Calculated properties

1. Si$_{30}$B$_{8}$O$_{72}$ glass (a borosilicate with cation ratio B:Si = 4:15), reaction Si-O + HF → Si-F + H-O of one molecule with one Si-O bond, one representative site, d(Si–O) = 1.61 Å, ∠Si–O–Si = 148°, attacked Si bound to 4 O, leaving O to 2 Si: PBE0-D3(BJ) on r2SCAN+rVV10 geometries (remark: barely checked against measurements; the glass is a bond-switching model; probably about 0.2 eV too low, to judge by coupled cluster on molecules) ΔE‡ (relative to the separated gas molecule and glass) 1.12 eV, barrier height from the molecule's lowest-energy configuration adjacent to the bond 1.50 eV
2. amorphous In-Zn oxide (In:Zn = 1:1), O atom (bonded to 1 In and 3 Zn; 3.03 Å from the defect) at an O vacancy (charge 0; the missing O was bonded to 1 In and 3 Zn; nearest metals In at 1.5 Å, Zn at 1.7 Å, Zn at 2.4 Å, Zn at 2.4 Å and In at 3.4 Å): r²SCAN (remark: not checked against measurements; a learned potential made the glass; with the core hole its sign may differ) ΔE$_{B}$(O 1s, initial state) with respect to the pristine-film O average 0.24 eV, initial-state O 1s core-level binding energy shift relative to the same atom in the defect-free structure 0.19 eV
3. non-crystalline Ga$_{2}$O$_{3}$, Ga atom (bonded to 4 O; to 5 O without the defect; 3.84 Å from the defect) at an O vacancy (charge +2; the missing O was bonded to 3 Ga; nearest metals Ga at 2.2 Å, Ga at 2.3 Å, Ga at 2.7 Å, Ga at 3.3 Å and Ga at 3.8 Å): LAK on r2SCAN geometries (remark: such values missed their lab check; a learned potential made the glass; the sign means little, as η is near 1) ⁷¹Ga quadrupolar coupling constant C_Q 14.8 MHz
4. copper in Fm$\bar{3}$m, Ta_Cu at the unstable stacking fault along the 1/2[1$\bar{1}$0] slip path on (110): r²SCAN Bader charge of Ta at the site nearest the fault plane 1.22 e, nearest-neighbor distance of Ta on the site nearest the fault plane 2.442 Å, Q$_{Bader}$(Ta), far from the fault 1.18 e, nearest-neighbor distance of Ta far from the fault 2.581 Å, relaxation volume far from the fault 7.8 Å³
5. amorphous phase of In-Ga-Zn-O with 2:1:2 cation stoichiometry, In atom (neighbours O at 2.10, 2.11, 2.12, 2.16 and 2.32 Å; nearest metal Zn at 3.07 Å), non-defective cell, melt-quench realization 1: r2SCAN ΔSCF (remark: not checked against measurements; a learned potential made the glass) core-electron binding energy shift ΔCEBE of In 3d from the In mean in the defect-free film -0.24 eV
6. the bcc Mo(110) / Si-terminated fluorite CoSi2(111) junction, listed from the bottom up, matched at 12:7 surface cells, strained by up to 1.7%, each crystal's close-packed rows turned from the last one's by 24°: GGA-PBEsol (remark: the same calculation in r2SCAN missed its lab check; an idealized interface) Mo/CoSi$_{2}$ work of adhesion, Mo lower and CoSi$_{2}$ upper 3.92 J m-2
7. clean (001) face of TiSi$_{2}$ in the C54 structure, O atom (bonded to Si and Ti of the surface) of reacted N2O (split into N2 (on Ti) and O (on Si and Ti)), coverage 0.64 × 10¹⁴ cm⁻²: r2SCAN ΔSCF on r2SCAN+rVV10 geometries (remark: not checked against measurements; the thin slab distorts; the surface is metastable, as it has a lower form; other products may be lower) O 1s core-level shift (CLS) from O bound to N in gas-phase N$_{2}$O after conversion to the vacuum scale by adding the adsorbate-free surface's work function -8.17 eV, O 1s CLS in the initial-state approximation, relative to O bonded to N in gas-phase N$_{2}$O, after addition of the adsorbate-free slab's work function -3.42 eV, final-state relaxation contribution to the O 1s chemical shift from oxygen bonded to nitrogen in the free N$_{2}$O molecule, vacuum-referenced by adding the adsorbate-free surface's work function -4.75 eV
8. Ta in place of Ti at the 180° domain wall on (100) in tetragonal PbTiO3, with a and b clamped to SrTiO3, charge +1, defect at (0.5, 0.5, 0.5) of the non-polar parent's cell, one defect per 65 Å² of wall, wall moving held flat: HSE06 on r2SCAN+rVV10 geometries (remark: not checked against measurements; may not be converged with the cell's length) domain-wall propagation barrier in the absence of the defect, at equal wall area 0.402 eV
9. the gas-phase dissociation GeCl2(NEt2) → GeCl2 + NEt2: r2SCAN-D4//ωB97X-D3(BJ) (remark: not checked against measurements) BDE(0 K) 1.22 eV
10. amorphous In-Ga-Zn oxide (In:Ga:Zn = 1:3:6), O atom (bonded to 1 Ga and 2 Zn; 2.62 Å from the defect) at an O vacancy holding one H (charge -1; as H on metal; the missing O was bonded to 1 Ga and 3 Zn; nearest metals Zn at 1.4 Å, Zn at 1.4 Å, Zn at 1.6 Å, Zn at 3.4 Å and Zn at 3.4 Å): r²SCAN (remark: not checked against measurements; a learned potential made the glass; metals trap two of the electrons, and in HSE06 such forms are almost never as stable as charge +1; without the cell's charged background, about 0.2 eV higher per unit of positive charge; with the core hole its sign may differ) ΔE$_{B}$(O 1s, initial state) with respect to the pristine-film O average -0.25 eV, initial-state O 1s core-level binding energy shift relative to the same atom in the defect-free structure -0.17 eV
11. hydroxylated m-ZrO$_{2}$($\bar{1}$11) slab carrying 4.5 bridging OH per nm², reaction MoCl5 → MoCl4* + Cl* at a full inhibitor layer of acetic acid (bound by AcOH + OH* → C2H3O2* + H2O; 4.5 per nm²), less one molecule per cell,, 1.33 nm² supercell: r2SCAN+rVV10 (remark: not checked against measurements) reaction energy to the adsorbed products, relative to the separated reactants -0.80 eV
12. gas-phase dissociation ZrF(NMe2)2 → ZrF(NMe2) + NMe2: ωB97M-V//ωB97X-D3(BJ) (remark: not checked against measurements; a ground state's spin is unsure) BDE(0 K) 4.07 eV
13. osmium in P6$_{3}$/mmc, coherent (10$\bar{1}$2) twin boundary: PBEsol on r2SCAN geometries (remark: not checked against measurements) fault energy per unit area 1343 mJ/m²
14. gas-phase reaction Ru(dmbd)(CO)2 + Si(NH2)4 → RuH(NHSi(NH2)3)(dmbd)(CO)2, second reactant: a molecular model of an amino group; surface modeled: silicon nitride; dmbd: 2,3-dimethylbutadiene: transition-state theory with Eckart tunneling on r2SCAN-D4//ωB97X-D3(BJ) (remark: not checked against measurements; the pair has a much lower bound form, so the molecule may stay on the site instead; part of the path wasn't followed, so the barrier may be higher) base-10 logarithm of the limiting high-pressure rate constant k$_{∞}$ in cm³ molecule⁻¹ s⁻¹ at 100 °C -25.6, base-10 logarithm of the limiting high-pressure rate constant k$_{∞}$ in cm³ molecule⁻¹ s⁻¹ at 200 °C -23.6, base-10 logarithm of the limiting high-pressure rate constant k$_{∞}$ in cm³ molecule⁻¹ s⁻¹ at 300 °C -22.2, base-10 logarithm of the limiting high-pressure rate constant k$_{∞}$ in cm³ molecule⁻¹ s⁻¹ at 400 °C -21.2
15. non-crystalline InGaZnO$_{4}$, O atom (of a hydroxyl; neighbours Ga at 1.87 Å (which has 4 O), Zn at 2.09 Å (4 O), Zn at 2.09 Å (4 O); H at 1.000 Å; 1.0 Å from the defect) at interstitial H (charge +1; as a hydroxyl; nearest metals Ga at 2.5 Å, Zn at 2.5 Å, Zn at 2.5 Å, Zn at 2.6 Å and Ga at 3.0 Å), spectrum broadened by 1 eV, photon energies calibrated using the experimental ZnO peak: r2SCAN with a full core hole (remark: such values missed their lab check; a learned potential made the glass) O K-edge absorption onset at a cross section of 0.25 Mb 534.36 eV, O K-edge XAS centroid (528–548 eV) 539.65 eV, position of the only O K-edge absorption peak 539.4 eV
16. elementary step AlBr$_{2}$* + * → AlBr* + Br* on Al$_{3}$Ta(110) with Al termination: harmonic transition-state theory on r2SCAN+rVV10//rev-vdW-DF2 (remark: the same calculation in rev-vdW-DF2 missed its lab check on barriers; the surface itself rearranges) log10 of the backward rate constant in site⁻¹ s⁻¹ at 300 °C and unit coverages 11.7